First-principles data

- DyAu2Al2 [P4/nmm]: MS0 total magnetic moment per atom 0.92 μB per atom
- BaMg6Ag3Au [P-6m2]: r2SCAN+D4 (remark: doubtful: it includes the strain energy of another functional's geometry) ΔE_mix vs. P-6m2 BaMg6Ag4 and P-6m2 BaMg6Au4 -15.31 meV atom⁻¹
- Rb2MgCl2I2 [I4/mmm]: optB88-vdW calculated widest band gap in the vicinity of the Fermi level 3.493 eV, calculated energy gap between occupied and unoccupied states 3.493 eV
- CaTiGeO5 [C2/c], substitutional tantalum impurity at the titanium site (Ta_Ti), 1 out of 4: r2SCAN meta-GGA substitution energy 1.20 eV
- Cd4ZnSe2Te3 [C2], substitutional antimony impurity at the tellurium site (Sb_Te) (site 3 of 3), 1 out of 9: DFT-LDA calculated energy gap between occupied and unoccupied states 0.000 eV
- Pd5Ag2 [C2/c], (100) surface, 12.3 Å thick layer: HISS mean density of states in a window of roughly ±0.2 eV centred on EF 0.646 states/eV per atom
- Ru3CuAl2 [P-3m1], (11-20) surface, 4.2 Å film: r2SCAN meta-GGA γ_surf 2.22 J m-2
- Ba2Pt2Al [R-3m]: GGA-PBEsol formation energy from the elements -0.76 eV/atom
- Tl2CdGeS4 [I-42m]: r2SCAN meta-GGA electron band mass 0.44 m_e
- ZrMnPt2 [I4/mmm], (100) surface, 8.0 Å film: GGA-PBEsol γ_surf 2.18 J m-2
- Fe2Rh8Zn2SnPb3 [I4/mmm]: r2SCAN meta-GGA volume 15.5 Å3/atom
- Ti3GaC [P4/mbm]: HISS mean density of states in a window of roughly ±0.2 eV centred on EF 0.407 states/eV per atom
- ZrPtSSe3 [Cm], nanosheet, number of layers: 1: LDA+SOC calculated band-gap energy 0.52 eV
- K2PbSeTe [P21/m], (010) surface, 9.0 Å thick layer: HSEsol calculated min. direct gap 2.372 eV
- PdCl2, neutral palladium vacancy (V_Pd) in a sheet, supercell of 36 atoms, under palladium-rich conditions: r2SCAN+rVV10 (remark: doubtful: it includes the strain energy of another functional's geometry) formation enthalpy 2.13 eV
- Mg5ZnO6 [P-4m2], (110) surface, 4.0 Å film: DFT-LDA CBM depth below vacuum 3.29 eV
- InAlAsSb [Pmn21]: rSCAN calculated min. direct gap 0.761 eV
- CeRuSi3 [I4mm], substitutional osmium impurity at the ruthenium site (Os_Ru), 1 out of 5: HSE06 hybrid DFT mean density of states in a window of roughly ±0.4 eV centred on EF 0.477 states/eV per atom
- RuCoNi2 [P-6m2]: PBEsol+DMFT largest screened d-shell local moment in the paramagnetic phase 1.043 Bohr magnetons, largest instantaneous d-shell magnetic moment 1.710 Bohr magnetons
- Ba5In2Sn [Fmmm], substitutional zinc impurity at the tin site (Zn_Sn), 1 out of 4: GGA-PBEsol mean density of states in a window of roughly ±0.4 eV centred on EF 1.088 states/eV per atom
- V2CdBr6 [C2/m]: HSE06+D3(BJ) total magnetic moment per atom 0.67 μB per atom
- LaInAl [Pnma], neutral aluminum vacancy (V_Al), relative to the pure elements, supercell of 24 atoms: PET-OMAD-S (machine-learned potential) formation enthalpy 0.73 eV
- GaAlO2 [R-3m], substitutional nitrogen impurity at the oxygen site (N_O), 1 out of 14: HSE06 hybrid DFT calculated energy gap between occupied and unoccupied states 0.000 eV
- In5GaAs5Sb [Cm], neutral arsenic vacancy (V_As) (site 5 of 5), 36-atom supercell: r2SCAN meta-GGA average outward breathing displacement of the defect's nearest neighbours -0.193 angstrom, maximum host-atom displacement Δr_max 0.623 angstrom
- SnGe3Si2N8 [C2/m]: HSE06 hybrid DFT calculated widest band gap in the vicinity of the Fermi level 3.034 eV, calculated energy gap between occupied and unoccupied states 3.034 eV
- La8Sn5P [I-4], substitutional antimony impurity at the tin site (Sb_Sn) (site 1 of 2), 1 out of 10: r2SCAN meta-GGA substitution energy -0.97 eV
- rhombohedral KNbO3 [R3m], substitutional indium impurity at the niobium site (In_Nb), 1 out of 7: AM05 largest local magnetic moment (spin contribution) 0.138 Bohr magnetons
- Ba8Sr6Ir [R-3], (0001) surface, 14.1 Å film: HSE06 hybrid DFT (remark: doubtful: it includes the strain energy of another functional's geometry) γ_surf 0.28 J m-2
- SrMnSb2 [P4/nmm], (101) surface, 12.2 Å thick layer: DFT-LDA (remark: not the ground state) mean density of states in a window of roughly ±0.2 eV centred on EF 0.624 states/eV per atom, DOS spin polarization near EF -7.03 %, largest local magnetic moment (spin contribution) 2.776 Bohr magnetons
- CdZnSnSe4 [I-4], substitutional antimony impurity at the tin site (Sb_Sn), 1 out of 5: GGA-PBEsol (remark: doubtful: the moment doesn't fit the electron count, so bands are partly filled on this k-mesh) net spin magnetic moment per cell 0.750 Bohr magnetons, largest local magnetic moment (spin contribution) 0.094 Bohr magnetons
- KTaO3 [Pm-3m], Sn substituting for Ta, 1 in 8: GGA-PBEsol substitution energy 6.38 eV
- ZrBr2 [R-3]: HSE06 hybrid DFT (remark: doubtful: the cells may differ in a second way, such as a distortion that only some of them made, so their differences needn't come from the stated change) calculated band-gap energy 0.00 eV